Crystal  Symmetry  Functional  Result
CoThI  P-3m1  r2SCAN+rVV10  sizes of spin moments (with spin-orbit coupling, Co) 0.62 μB
W5RuIr6  No. 71  DFT-r2SCAN  absorption of a small sphere in water (400 to 700 nm) 8.4 μm²/μm³; absorption of a small sphere in water (700 to 1350 nm) 3.5 μm²/μm³